Computed values

Q: What does r2SCAN meta-GGA give for a (02-1)-oriented surface of triclinic YMoN2 [P-1]?
A: The surface energy per unit area is 1.09 J m-2.

Task: estimate the r2SCAN meta-GGA result for the (111) surface of Nb2V3Si4 [P21/c].
Answer: surface energy per unit area 2.28 J m-2

Q: What does r²SCAN+rVV10 give for a (11-20)-oriented surface of trigonal ordered Mg0.5Zn0.5Se0.5S0.5 [P3m1]?
A: The surface energy per unit area is 0.62 J m-2.

Task: estimate the r2SCAN meta-GGA result for a (111)-oriented surface of tetragonal Nd2NiO4 [P42/ncm].
Answer: surface energy per unit area 1.19 J m-2

Task: estimate the r2SCAN meta-GGA result for a (100)-oriented surface of cubic MgCr2Se4 [Fd-3m] (remark: may be polar).
Answer: surface energy per unit area 0.73 J m-2

Q: What does r²SCAN+U give for a (110)-oriented surface of tetragonal NiGaCrO4 [P4122]?
A: The surface energy per unit area is 1.75 J m-2.

Q: What does r²SCAN+rVV10 give for a (101)-oriented surface of scheelite-type PWO [I41/a]?
A: The surface energy per unit area is 0.49 J m-2.

Task: estimate the r²SCAN+rVV10 result for a (11-20)-oriented surface of wurtzite cadmium sulphide [P63mc].
Answer: surface energy per unit area 0.55 J m-2

Q: What does r²SCAN+rVV10 give for a (001)-oriented surface of orthorhombic Na3Cd2In9 [Immm]?
A: The surface energy per unit area is 0.65 J m-2.

Q: What does r2SCAN meta-GGA give for a (211)-oriented surface of cubic Li4MgPd6Ag4Si16 [F-43m]?
A: The surface energy per unit area is 1.04 J m-2.

Q: What does r²SCAN+rVV10 give for a (110)-oriented surface of tetragonal In4As3Te [I-42m]?
A: The surface energy per unit area is 0.41 J m-2.

Task: estimate the r²SCAN+U result for the (001) surface of NiP2O6 [C2/c].
Answer: surface energy per unit area 0.85 J m-2

Q: What does r2SCAN meta-GGA give for the (130) surface of SrMg2Ga2N4 [P4/m]?
A: The surface energy per unit area is 1.29 J m-2.

Task: estimate the r2SCAN meta-GGA result for a (013)-oriented surface of orthorhombic Ti3Mn [Immm] (spin polarization neglected).
Answer: surface energy per unit area 2.31 J m-2

Q: What does r2SCAN meta-GGA give for a (001)-oriented surface of tetragonal ordered Mg0.25Hg0.5Cd0.25Te [I-42m]?
A: The surface energy per unit area is 0.14 J m-2.

Q: What does r²SCAN+rVV10 give for a (111)-oriented surface of orthorhombic ZrSn2 [Fddd]?
A: The surface energy per unit area is 1.30 J m-2.

Task: estimate the r2SCAN meta-GGA result for a (001)-oriented surface of tetragonal Cu4MnS4 [I-42m].
Answer: surface energy per unit area 0.37 J m-2

Task: estimate the r²SCAN+rVV10 result for a (111)-oriented surface of orthorhombic KLi2BO3 [Pnma].
Answer: surface energy per unit area 0.68 J m-2

Task: estimate the r²SCAN+rVV10 result for the (0001) surface of Co4Ni3 [P63/m].
Answer: surface energy per unit area 2.60 J m-2

Q: What does r2SCAN meta-GGA give for a (100)-oriented surface of orthorhombic SrNiIn4 [Cmcm] (spin polarization neglected)?
A: The surface energy per unit area is 0.81 J m-2.

Q: What does r2SCAN meta-GGA give for a (511)-oriented surface of orthorhombic Ca3Ti2O7 [Cmcm]?
A: The surface energy per unit area is 1.23 J m-2.

Task: estimate the r2SCAN meta-GGA result for a (10-10)-oriented surface of rhombohedral In6Pb [R-3] (remark: perhaps lowered by a distortion).
Answer: surface energy per unit area 0.33 J m-2

Q: What does r2SCAN meta-GGA give for a (0001)-oriented surface of hexagonal Ti5Si3N [P63/mcm]?
A: The surface energy per unit area is 2.24 J m-2.

Task: estimate the r2SCAN meta-GGA result for a (111)-oriented surface of tetragonal Ti2GeH [I4/mcm].
Answer: surface energy per unit area 1.99 J m-2